{"compound": "diamond cubic Si", "space_group": "Fd-3m, No. 227", "system": "substitutional Au impurity (Au_{Si}), charge +1, spin 1, about Cs symmetry, nucleus: Si with 3 Si at 2.33 to 2.38 Å and 1 Au at 2.44 Å, 2.44 Å from the atom with the most spin, mean of 2 alike", "method": "PBEsol on HSE06 geometries", "remark": "the ground state is unsure; the isotropic part lacks core polarization", "isotropic ²⁹Si hyperfine coupling a [MHz]": -24.0, "axial ²⁹Si hyperfine coupling b (A∥ = a + 2b) [MHz]": -9.80}
{"compound": "zinc blende SiC", "system": "vacancy–vacancy complex (Va_{C}–Va_{Si}), 3C polytype, charge +1, spin 3/2, about C3v symmetry, nucleus: Si with 4 C at 1.88 to 1.89 Å, 4.61 Å from the atom with the most spin, mean of 3 alike", "method": "HSE06 hybrid DFT", "remark": "a state with opposed spins is lower; not HSE06's ground state; the isotropic part lacks core polarization", "isotropic ²⁹Si hyperfine coupling a [MHz]": -2.27, "axial ²⁹Si hyperfine coupling b (A∥ = a + 2b) [MHz]": -0.43}
{"compound": "beta-Si3N4", "system": "Mg–vacancy complex (Mg_{Si}–Va_{N}), charge 0, spin 1/2, on the N site with 3 Si at a mean 1.73 Å, about Cs symmetry, nucleus: Si with 4 N at 1.72 to 1.76 Å, 4.75 Å from the atom with the most spin, mean of 2 alike", "method": "PBEsol on HSE06 geometries", "remark": "this charge is never the stable one; the isotropic part lacks core polarization", "isotropic ²⁹Si hyperfine coupling a [MHz]": -8.02, "axial ²⁹Si hyperfine coupling b (A∥ = a + 2b) [MHz]": -0.39}